First-principles data

orthorhombic C<sub>2</sub>Cl<sub>4</sub>N<sub>3</sub>Bi [Cmcm, orthorhombic] was studied in DFT-LDA, where its near-Fermi-level density of states (DOS, window half-width ≈ 0.4 eV) equals 0.465 states/eV per atom. Within r²SCAN, rhombohedral WCdZnCaO<sub>6</sub> [R3, rhombohedral] is found to have an E<sub>form</sub> of -2.23 eV/atom.